Ga2AlPSb2 (P3m1), neutral Al vacancy, 24-atom cell
functional: PBEsol+D3
N(E) within ~0.4 eV of E_F: 0.307 states/eV per atom

Zr₃C₂ (R-3c), neutral C vacancy, periodic cell with 30 atoms
functional: r2SCAN meta-GGA
N(E) within ~0.4 eV of E_F: 0.600 states/eV per atom

MoCrN₂ (P3m1)
functional: r2SCAN meta-GGA
N(E) within ~0.4 eV of E_F: 0.536 states/eV per atom

rock-salt titanium(IV) carbide, substitutional Mo on the Ti site, substituted fraction x = 1/16
functional: DFT (PBEsol)
N(E) within ~0.4 eV of E_F: 0.226 states/eV per atom

rutile VO2 (P42/mnm)
functional: DFT-LDA
N(E) within ~0.4 eV of E_F: 0.721 states/eV per atom

Zr6CN5 (Cmmm), O substituting for N (site 3 of 3), 20% O
functional: r2SCAN+rVV10
N(E) within ~0.4 eV of E_F: 0.335 states/eV per atom

WNbSSe₃ (P3m1), neutral W vacancy, periodic cell with 24 atoms
functional: GFN1-xTB (tight binding)
N(E) within ~0.4 eV of E_F: 0.873 states/eV per atom

SnGe3 (P3m1), neutral Ge interstitial, 36-atom cell
functional: DFT-LDA
N(E) within ~0.4 eV of E_F: 0.169 states/eV per atom

ZrHfYLi (P3m1)
functional: DFT (PBEsol)
N(E) within ~0.4 eV of E_F: 1.093 states/eV per atom

ordered Sr₀.₅Ca₀.₅Fe₂As₂ (Cmmm)
functional: LAK
N(E) within ~0.4 eV of E_F: 0.648 states/eV per atom

Hf3Ti (Imm2)
functional: DFT (PBEsol)
N(E) within ~0.4 eV of E_F: 1.026 states/eV per atom
directionally averaged bare plasma frequency: 3.903 eV
mean ρ_0 × λ over crystal directions: 13.54 10⁻¹⁶ Ω m²
ΔE_mix vs. P63/mmc Hf and P63/mmc Ti: 29.35 meV/atom

PtRu₂ (R32)
functional: DFT (PBEsol)
N(E) within ~0.4 eV of E_F: 1.111 states/eV per atom

ordered Ta₁.₅Nb₁.₅CN₂ (C2)
functional: r2SCAN meta-GGA
N(E) within ~0.4 eV of E_F: 0.229 states/eV per atom

NiGaS2Br2 (Pmm2), neutral S vacancy (site 2 of 2), 24-atom cell
functional: rVV10
N(E) within ~0.4 eV of E_F: 0.371 states/eV per atom
spin polarisation in the vicinity of the Fermi level: 36.13 %
net μ_spin per cell: 2.244 μ_B
largest on-site spin moment: 0.467 μ_B

ReO₃ (rhenium(VI) oxide) (P6₃22), substitutional Ta on the Re site, biaxial ε_∥ = +1.5% on (0001), doping level 1/6
functional: DFT (PBE)
N(E) within ~0.4 eV of E_F: 0.251 states/eV per atom

Nb₃Hf₅N₈ (P2/m), neutral Nb vacancy (site 1 of 2), periodic cell with 32 atoms
functional: DFT (PBE)
N(E) within ~0.4 eV of E_F: 0.268 states/eV per atom